a (10-15) grain boundary in Ru with S in hole 3 and S for its roomy atom and C for its tight atom; PET-MAD (a learned potential); segregation energy per defect -0.977 eV; grain boundary excess energy 0.264 J/m²; excess volume per unit area 1.09 Å